Simulation summary

When intermetallic TiCoAl (space group I4mm, tetragonal) is calculated with HISS, the density of states within about 0.2 eV of the Fermi level is 0.584 states/eV per atom and the mean Fermi velocity is 3.049 10⁵ m/s.
When the intermetallic VNi3(100) surface (space group Pmmn, orthorhombic) (6.1 Å film) is calculated with r²SCAN, the work function is 5.02 eV.
We ran HSE12 on the (100) surface of Ca4PbTe5 (space group I4/mmm) (9.0 Å film) and found that its calculated smallest direct gap is 2.117 eV.
When In2Ga6As5Sb3 (space group P3m1, trigonal) is calculated with r²SCAN, the lattice constant a is 4.188 Å and the lattice constant c is 27.88 Å.